| compound | space group | case | theory | ionized donor formation energy with the Fermi level at the conduction band minimum [eV] |
|---|---|---|---|---|
| tetragonal CdIn2SiP4 | I-4, #82 | Sn substituting for In (Sn_In) | derived from HSE06, and from the study of a defect (r2SCAN, against HSE06's band edges, with one trapped carrier's self-interaction removed) | 1.05 |
| orthorhombic KYCdTe3 | Cmcm, #63 | Ba substituting for K (Ba_K) | derived from HSE06, and from the study of a defect (r2SCAN, against HSE06's band edges, with one trapped carrier's self-interaction removed) | 1.24 |